Computed values

According to DFT (r2SCAN), BC16V40 (space group P1, #1) (NSP calculation) has a cell volume per atom of 10.5 Å³ per atom.
At the DFT (r2SCAN) level, Cu6GeZn (space group P-6m2, #187) shows a shear modulus of 48 GPa and a Young's modulus E of 129 GPa.